Calculated properties

Q: What does HSE give for a Br_N center in hexagonal BN?
A: The distance from the Br atom to its nearest neighbour, B (charge -2) is 1.98 Å and the displacement of the Br atom from the lattice site (charge -2) is 1.87 Å.